{"compound": "4H-silicon carbide", "system": "Er at the C position, 4H, C(k) site, charge state +2, 1 unpaired electron, off-center Er, free-carrier scattering neglected, defect concentration 1×10²⁰ cm⁻³, directionally averaged", "method": "PBEsol (partly with r2SCAN force constants) + T-matrix and Boltzmann transport", "remark": "the same calculation in r2SCAN missed its lab check on dopants that give free carriers; the defect's scattering is probably a little low; leaves out scattering by the defect's spin or reorientation; from a small supercell, whose images affect the defect strongly", "lattice thermal conductivity at 300 K (free paths limited by boundaries to 20 nm) [W/(m K)]": 19.3, "lattice thermal conductivity at 300 K (free paths limited by boundaries to 100 nm) [W/(m K)]": 33.3, "lattice thermal conductivity at 300 K (free paths limited by boundaries to 1000 nm) [W/(m K)]": 44.8}
{"compound": "low-density a-InGaZnO4 (ρ = 5.24 g/cm³)", "system": "O atom (bonded to 2 Ga and 2 Zn at 1.87 to 2.27 Å), pristine, quenched model 6", "method": "HSE06 on r2SCAN geometries", "remark": "such values missed their lab check; a learned potential made the glass", "quadrupole coupling C_Q of ¹⁷O [MHz]": 4.67}
{"compound": "the gas-phase reaction AsCl2(NH2) → AsCl2 + NH2", "method": "a collision-limit estimate on CCSD(T)//PBE0-D3(BJ)", "remark": "not checked against measurements", "log10 of an upper bound on the high-pressure rate constant in s⁻¹ (200 °C)": -13.7, "log10 of an upper bound on the high-pressure rate constant in s⁻¹ (300 °C)": -8.2, "log10 of an upper bound on the high-pressure rate constant in s⁻¹ (400 °C)": -4.4}
{"compound": "bare TiN(100)", "system": "reaction [C4H9O3P]H* + Mo(NtBu)2(NMe2)2 → [C4H9O3P]Mo(NtBu)2(NMe2)* + HNMe2 (Mo(NtBu)2(NMe2)2 = bis(tert-butylimido)bis(dimethylamido)molybdenum) at a full inhibitor layer of butylphosphonic acid (bound by BuPO3H2 → PC4H10O3* + ½ H2; 5.6 per nm²), less one molecule per cell,, 1.78 nm² cell, gas at 10 Pa", "method": "transition-state theory on optB88-vdW//r2SCAN+rVV10", "remark": "not checked against measurements; from a constrained structure, not a true saddle; the final products' energy is unknown; with estimated vibrations", "log10 of the net rate per site in s⁻¹, ignoring competing reactions (150 °C)": -49.5, "log10 of the net rate per site in s⁻¹, ignoring competing reactions (250 °C)": -41.5, "log10 of the net rate per site in s⁻¹, ignoring competing reactions (350 °C)": -36.0}
{"compound": "polar orthorhombic zirconia", "system": "Cl interstitial, Δμi = 0 for all elements, relative to the elemental phases", "method": "r2SCAN with HSE06 band edges", "remark": "a lower state may be missing; the guest may have taken a host atom's site; not checked against measurements", "formation energy with Fermi level in mid gap [eV]": 3.56, "most stable charge with Fermi level in mid gap [e]": -1}
{"compound": "Ni(NH3)4(H2O)2²⁺ (aq)", "system": "octahedral triplet, two unpaired electrons", "method": "ωB97M-V/SMD//B3LYP-D4 with no outer waters", "HOMO energy [eV]": -9.534, "LUMO energy (may be a diffuse state) [eV]": 0.589, "continuum solvation energy [kJ/mol]": -828.6, "dipole moment (about the center of mass) [D]": 3.49}
{"compound": "gas-phase dissociation SiH2(OtBu)⁺ → SiH(OtBu) + H⁺", "method": "ωB97M-V//ωB97X-D3(BJ)", "remark": "not checked against measurements", "dissociation energy at 0 K [eV]": 9.10}
{"compound": "a regular Si-Si bond near the interface of SiO2 on Si(001)", "system": "0.2 Å into the amorphous SiO2 from interface 2, total charge 0, reaction: Si-Si + HCl → Si-Cl + H-Si", "method": "HISS + transition-state theory with a kT/h prefactor", "remark": "one path at one site in one model; an end point may not be fully relaxed; more than one step, with one saddle converged; not checked against measurements", "log10 of the zero-point-corrected forward rate per second (at 125 °C)": -22.8, "log10 of the zero-point-corrected forward rate per second (at 400 °C)": -8.0}
{"compound": "α-cristobalite SiO2(101) with 4.9 single silanols per nm²", "system": "C atom (in a molecule with no bond to the surface; bonded to 3 H and C; one of 2 alike) of intact adsorbed acetylacetone (enol), coverage 0.61 per nm²", "method": "r2SCAN ΔSCF on r2SCAN+rVV10 geometries", "remark": "its lab check passed, but had no case like this", "core-level C 1s binding energy (from the vacuum level of the adsorbate-free surface, calibrated to one measured line) [eV]": 290.86}
{"compound": "step with initial state cyclo[CCCHCHCHCH]* and final state CCHCHCHCHC* on Ir (111)", "method": "r2SCAN+rVV10//rev-vdW-DF2", "remark": "not checked against measurements", "reaction energy (each species adsorbed separately) [eV]": -0.85}
{"compound": "Ti(OMe)4 adsorbed on β-Si3N4(0001) with 6.0 NH2 and 6.0 NH per nm²", "system": "molecularly adsorbed at 0.67 per nm²", "method": "RPBE-D3//r2SCAN+rVV10", "remark": "not checked against measurements; counts from the monomer, though the vapour can be largely dimers", "adsorption energy (negative if bound) [eV]": -0.96}
{"compound": "non-crystalline In-Zn oxide of metal composition In:Zn = 1:1", "system": "O atom (bonded to 2 In and 2 Zn; 3.22 Å from the defect) at an O vacancy (charge 0; the missing O was bonded to 1 In and 3 Zn; nearest metals Zn at 1.5 Å, Zn at 1.7 Å, Zn at 1.7 Å, Zn at 2.7 Å and In at 3.0 Å)", "method": "LAK on r2SCAN geometries", "remark": "such values missed their lab check; a learned potential made the glass; it may ionize in a larger cell; includes a lasting rearrangement of the glass", "quadrupole coupling C_Q of ¹⁷O [MHz]": 2.22}